{"compound": "gas-phase ligand exchange Ir(C2H4)2Cp + AlCl3 → Ir(C2H4)2Cl + AlCpCl2", "method": "PBE0-D3(BJ)//ωB97X-D3(BJ)", "remark": "not checked against measurements; a lower saddle may exist", "ΔHTS (298 K, singlet, step 1 of 2, vs. separated reactants) [kJ mol⁻¹]": 7.7}
{"compound": "Si–O bond cleavage in SiF₃-OSi(OSiH₃)₃ (a cluster model of SiO₂) by OH⁻ in aqueous solution", "system": "3 additional explicit water molecules, 1 M etchant, associative mechanism", "method": "ωB97M-V/SMD//B3LYP-D4", "remark": "this method missed its lab check; the change with temperature is unreliable", "Gibbs free energy barrier at 80 °C (largest rise from the reactants or any preceding minimum) [kJ mol⁻¹]": 71.4, "log10 of the per-bond transition state theory rate in s⁻¹ at 80 °C in 1 M etchant": 2.3}
{"compound": "polar o-phase (Pca21) ZrO₂ containing uncompensated O vacancies at a site concentration of 1.56%", "system": "(111)-oriented film, -2% biaxial strain, Zr₃₂O₆₃ supercell", "method": "r²SCAN+rVV10", "average Born effective charge of Zr [e]": 5.33, "average Born effective charge of O [e]": -2.71}
{"compound": "the reaction 2 Ni(CH2CHCH2)Cp(g) + SiHCl3(g) + 3 H2(g) → Ni2Si(s) + 2 CpH(g) + 2 CH3CHCH2(g) + 3 HCl(g)", "method": "r²SCAN+rVV10//rev-vdW-DF2", "remark": "this method missed its lab check, putting depositions too far uphill", "ZPE-uncorrected reaction energy (electronic energies only) [eV]": -1.21, "ΔrG at 200 °C, pi = 1 bar for every gas [eV]": -1.96, "ΔrG at 300 °C, pi = 1 bar for every gas [eV]": -2.19, "ΔrG at 400 °C, pi = 1 bar for every gas [eV]": -2.39}
{"compound": "Pd at the Σ5 symmetric tilt grain boundary on the (210) plane with [001] tilt axis in fcc Cu", "system": "area per solute atom of 0.86 nm²", "method": "r2SCAN meta-GGA", "remark": "only its sign was checked against measurements", "Rice-Wang ΔW_sep per solute, no solute migration to a better surface site after cleavage (< 0 embrittling) [eV]": 0.29, "change in the Griffith work of interfacial separation due to the solute (solute left at the site where cleavage finds it) [J m⁻²]": 0.05}
{"compound": "InGaZnO₄ in a low-density amorphous state at 5.53 g/cm³", "system": "In atom (bonded to 5 O at 2.09 to 2.21 Å), defect-free, melt-quenched sample 7", "method": "HSE06 on r²SCAN geometries", "remark": "such values missed their lab check, which had only other elements; a learned potential made the glass", "QCC C_Q for In-115 [MHz]": -134}
{"compound": "clean β-Si₃N₄(0001) slab", "system": "band of the antisymmetric C-H stretch of CH3 bonded to C (6 modes per cell) at the reacting site after the step Hf(NEtMe)4 → Hf(NEtMe)3* + NEtMe*, 1.5 nm² per periodic cell", "method": "GGA-PBEsol", "remark": "such values missed their lab check in r2SCAN+rVV10; the product may have lower forms", "mean harmonic wavenumber weighted by IR intensity [1/cm]": 3020}
{"compound": "amorphous indium-zinc oxide (1:2 In:Zn)", "system": "Zn atom (neighbours O at 1.96, 2.00, 2.02 and 2.06 Å; H at 1.80 Å; nearest metal In at 3.01 Å; 1.8 Å from the defect) at interstitial H (charge 0; as H on metal; nearest metals Zn at 1.7 Å, Zn at 1.8 Å, Zn at 2.9 Å, In at 3.1 Å and Zn at 3.2 Å)", "method": "r2SCAN meta-GGA", "remark": "a learned potential made the glass; this form is never the stable one in HSE06", "site-projected s spin magnetisation (PAW sphere) [electrons]": -0.008, "l = 1 projected spin population in the atom's PAW augmentation sphere [electrons]": 0.000, "d-orbital spin population in the atom's PAW sphere [electrons]": 0.056}
{"compound": "bare (101̄0) surface of wurtzite ZnO", "system": "reaction HfCl3* → HfCl2* + Cl* (further dissociation; following HfCl4 → HfCl3* + Cl*; the grafted Hf is bonded to three O of the surface), in-plane supercell area 1.34 nm²", "method": "r²SCAN+rVV10", "remark": "not checked against measurements", "reaction energy (ΔE_rxn) [eV]": -0.42, "ΔE to the best-site product found [eV]": -1.83}
{"compound": "monoclinic zirconium dioxide", "system": "Cu diffusing interstitially, path: the lowest for long-range travel, charge +2", "method": "HSE06 hybrid DFT", "remark": "a rival form or path lies close; the supercell may bias an open shell's anisotropy; not checked against measurements", "minimum eigenvalue of ΔPij = Pij(saddle) − ⟨Pij(ground state)⟩, averaged over orientations, P being the elastic dipole tensor (positive for expansion) [eV]": -3.3, "intermediate principal value of the saddle-point elastic dipole tensor relative to the orientation-averaged ground state (positive = expansive) [eV]": 15.1, "largest principal value of the saddle-point elastic dipole tensor relative to the orientationally averaged ground-state dipole tensor (positive for lattice expansion) [eV]": 22.9}
{"compound": "Σ99(557) symmetric tilt grain boundary with rotation axis [11̄0] in fcc rhodium", "method": "GGA-PBEsol", "remark": "the same calculation in r2SCAN missed its lab check", "excess energy of the grain boundary per unit area [J m⁻²]": 1.324}
{"compound": "gaseous AsI2", "system": "name: arsenic diiodide", "method": "r²SCAN-D4//ωB97X-D3(BJ)", "remark": "not checked against measurements; probably a little low, as the bonds to iodine come out too short", "vertical electron affinity [eV]": 1.75}